wurtzite GaN (P6_3mc), Sn–vacancy defect pair (SnGa–VGa), charge 0, spin 1, about Cs symmetry, nucleus: Ga with 4 N at 1.92 to 1.95 Å, 1.93 Å from the atom with the most spin, mean of 2 alike
functional: PBEsol on HSE06 geometries
e²qQ/h for ⁶⁹Ga: 7.91 MHz
site spin magnetisation (Voronoi-cell integration): 0.000 electrons